DFT results

an extra Ru atom in amorphous ZrO2, charge -1, Fermi level at mid-gap, mean over cells' lowest sites by r2SCAN+rVV10 on r2SCAN geometries (remark: not checked against measurements; a learned potential made the glass) → solution energy (against bulk Ru) 4.30 eV, solution energy (against a free Ru atom) -2.37 eV
AlN in the amorphous state, one H2 molecule, lowest-energy site in one cell, centered 2.36 Å from the nearest atom of the pristine glass, shortest contact H–N 2.20 Å by rev-vdW-DF2 on r2SCAN+rVV10 geometries (remark: not checked against measurements; a learned potential made the glass; for the intact gas, which may also react with the glass) → solution energy (from the free gas, negative if bound) 0.66 eV
nickel monosilicide (Pnma), Co-on-Ni substitution by PBEsol on r2SCAN geometries (remark: not checked against measurements) → solution energy (against bulk Co and bulk Ni) -0.21 eV
MoN (Pnma), Ni on N's site, rich limits set by the pure elements or spontaneous vacancies, ignoring other compounds by PBEsol on r2SCAN geometries (remark: not checked against measurements; the perfect host can distort, which makes this less sure) → solution energy (Mo-rich, Ni from bulk Ni) 2.66 eV, solution energy (N-rich, Ni from bulk Ni) 3.73 eV
nickel monoaluminide (Pm-3m), boron trapped by the aluminum vacancy, 8 Ni and 6 Al around B, counting Al vacancy formation relative to pure Al, B supplied by B2H6 with loss of H2 by PBEsol on rescaled r2SCAN geometries (remark: not checked against measurements) → solution energy (without zero-point energy) 2.17 eV, solution energy (with zero-point energy from r2SCAN) 1.78 eV
interstitial Sr in a-SiN:H with 20 at.% H, q = 0, ensemble mean over amorphous models, lowest-energy site in each by DD-PBE0 on r2SCAN geometries (remark: not checked against measurements; the glass is a bond-switching model; the guest binds to a flaw of the glass in some cells) → solution energy (against a free Sr atom) -3.73 eV
one additional La atom in an amorphous SiO2 network carrying one OH group per six Si atoms, net charge +3, Fermi energy at midgap, cell average over ground-state sites by DD-PBE0 on r2SCAN geometries (remark: not checked against measurements; the glass is a bond-switching model) → solution energy (against a free La atom) -6.87 eV
amorphous silicon oxycarbide with 9% C and no H (modelled as Si42C10O64), one Ar atom, at one cell's lowest site, centred 3.41 Å from the nearest atom of the undisturbed glass, closest contact Ar to O 3.42 Å by rev-vdW-DF2 on r2SCAN+rVV10 geometries (remark: not checked against measurements; the glass is a bond-switching model) → solution energy (from the free gas, negative if bound) -0.25 eV
TiSi (Pnma), interstitial C, most stable site, C taken from CH4 with release of H2 by PBEsol on rescaled r2SCAN geometries (remark: not checked against measurements) → solution energy (without zero-point energy) 2.85 eV, solution energy (with zero-point energy from r2SCAN) 2.30 eV
HfSiO4 in the amorphous state, one Ne atom, lowest-energy site in one cell, centered 3.07 Å from the nearest atom of the pristine glass, shortest contact Ne–O 3.09 Å by rev-vdW-DF2 on r2SCAN+rVV10 geometries (remark: not checked against measurements; a learned potential made the glass) → solution energy (from the free gas, negative if bound) -0.12 eV
TiSi2 (Fddd), N trapped at a vacancy of Si, N next to 1 Si and 3 Ti, including the vacancy's formation, N taken from N2 gas, removed Si referred to the pure element by r2SCAN (remark: not checked against measurements) → solution energy (without zero-point energy) 1.90 eV, solution energy (with zero-point energy) 1.91 eV
ZrO2 in the amorphous state, one He atom, lowest-energy site in one cell, centered 2.38 Å from the nearest atom of the pristine glass, shortest contact He–O 2.45 Å by r2SCAN on r2SCAN+rVV10 geometries (remark: not checked against measurements; a learned potential made the glass) → solution energy (from the free gas, negative if bound) 0.22 eV
additional zinc atom in the amorphous ZrO2 matrix, net charge +2, Fermi energy at midgap, cell average over ground-state sites by PBEsol on r2SCAN geometries (remark: not checked against measurements; a learned potential made the glass) → solution energy (against bulk Zn) -0.97 eV, solution energy (against a free Zn atom) -2.55 eV
Nb (Im-3m), Co on Nb's site by PBEsol on r2SCAN geometries (remark: not checked against measurements) → solution energy (against bulk Co) -0.06 eV
titanium(III) nitride (Fm-3m), Ni at an interstitial site by optB86b-vdW on r2SCAN geometries (remark: not checked against measurements) → solution energy (against bulk Ni) 6.04 eV
amorphous SiOₓ (x = 1.5) containing one interstitial Mo atom, net charge +2, Fermi energy at midgap, cell average over ground-state sites by r2SCAN (remark: not checked against measurements; the glass is a bond-switching model; the glass settled further in some cells) → solution energy (against bulk Mo) 6.10 eV, solution energy (against a free Mo atom) 0.49 eV
SiO2 in the amorphous state, one triplet O2 molecule, energetically preferred site in one glass model, centered 2.94 Å from the nearest atom of the unperturbed network, closest approach O–O at 2.97 Å by PBE0-D3(BJ) on r2SCAN+rVV10 geometries (remark: not checked against measurements; a learned potential made the glass; the search can miss sites where the gas takes an electron or reacts) → solution energy (from the free gas, negative if bound) -0.18 eV
tungsten monocarbide (P-6m2), Mn-on-W substitution, chemical-potential range limited by precipitation of the pure elements or by vacancies forming spontaneously, without other compounds as competing phases by optB86b-vdW on r2SCAN geometries (remark: not checked against measurements) → solution energy (W-rich, Mn from bulk Mn) 1.09 eV, solution energy (C-rich, Mn from bulk Mn) 0.60 eV
an extra Rh atom in amorphous Al2O3, charge +3, Fermi level at mid-gap, mean over cells' lowest sites by r2SCAN (remark: not checked against measurements; a learned potential made the glass) → solution energy (against bulk Rh) 5.40 eV, solution energy (against a free Rh atom) -0.01 eV
organosilicate glass (SiCOH) with one methyl group to three Si (modelled as Si30C10O55H30), one Xe atom, at one cell's lowest site, centred 3.25 Å from the nearest atom of the undisturbed glass, closest contact Xe to H 3.30 Å by r2SCAN on r2SCAN+rVV10 geometries (remark: not checked against measurements; the glass is a bond-switching model) → solution energy (from the free gas, negative if bound) -0.08 eV
Rh (Fm-3m), Cl trapped at a vacancy, Cl next to 12 Rh, including the vacancy's formation, Cl taken from HCl with release of H2 by PBEsol on rescaled r2SCAN geometries (remark: not checked against measurements) → solution energy (without zero-point energy) 3.79 eV, solution energy (with zero-point energy from r2SCAN) 3.76 eV
hydrogenated amorphous silicon carbonitride (SiCN:H) with 39% H (modelled as Si36N22C28H54), one Xe atom, at one cell's lowest site, centred 2.79 Å from the nearest atom of the undisturbed glass, closest contact Xe to H 2.84 Å by rev-vdW-DF2 on r2SCAN+rVV10 geometries (remark: not checked against measurements; the glass is a bond-switching model) → solution energy (from the free gas, negative if bound) -0.35 eV
ruthenium monosilicide (Pm-3m), fluorine trapped by the ruthenium vacancy, 3 Si and 1 Ru around F, counting Ru vacancy formation relative to pure Ru, F supplied by HF with loss of H2 by r2SCAN+rVV10 on rescaled r2SCAN geometries (remark: not checked against measurements) → solution energy (without zero-point energy) 4.41 eV, solution energy (with zero-point energy from r2SCAN) 4.34 eV
an extra Mg atom in amorphous LaAlO3, charge +2, Fermi level at mid-gap, mean over cells' lowest sites by r2SCAN+rVV10 on r2SCAN geometries (remark: not checked against measurements; a learned potential made the glass) → solution energy (against bulk Mg) -2.91 eV, solution energy (against a free Mg atom) -4.73 eV
additional zinc atom in the amorphous TiN matrix, initial guess: largest voids, structure relaxed, mean across sites by PBEsol on r2SCAN geometries (remark: not checked against measurements; a learned potential made the glass) → solution energy (against bulk Zn) 1.17 eV
hafnium metal (P63/mmc), Al substitutional by optB86b-vdW on r2SCAN geometries (remark: not checked against measurements) → solution energy (against bulk Al) -0.61 eV
additional cobalt atom in the amorphous HfSiO4 matrix, net charge +2, Fermi energy at midgap, cell average over ground-state sites by DD-PBE0 on r2SCAN geometries (remark: not checked against measurements; a learned potential made the glass) → solution energy (against a free Co atom) -3.97 eV
single Li impurity atom in H-free SiOC glass with 9% C, net charge +1, Fermi energy at midgap, cell average over ground-state sites by HSE06 on r2SCAN geometries (remark: not checked against measurements; the glass is a bond-switching model) → solution energy (against a free Li atom) -3.36 eV
additional aluminum atom in the amorphous Si4O5N2 matrix, q = 0, ensemble mean over amorphous models, lowest-energy site in each by DD-PBE0 on r2SCAN geometries (remark: not checked against measurements; a learned potential made the glass; charge or spin leaves the guest in some cells) → solution energy (against a free Al atom) -3.22 eV
RuAl (Pm-3m), Mg on Al's site by PBEsol on r2SCAN geometries (remark: not checked against measurements) → solution energy (against bulk Mg and bulk Al) 1.89 eV
Ti2N (P42/mnm), Ni on N's site, rich limits set by the pure elements or spontaneous vacancies, ignoring other compounds by PBEsol on r2SCAN geometries (remark: not checked against measurements) → solution energy (Ti-rich, Ni from bulk Ni) 1.98 eV, solution energy (N-rich, Ni from bulk Ni) 6.40 eV
additional Ir atom in F-doped silica glass (SiOF) with 7% F, q = 0, ensemble mean over amorphous models, lowest-energy site in each by PBEsol on r2SCAN geometries (remark: not checked against measurements; the glass is a bond-switching model) → solution energy (against bulk Ir) 5.43 eV, solution energy (against a free Ir atom) -2.95 eV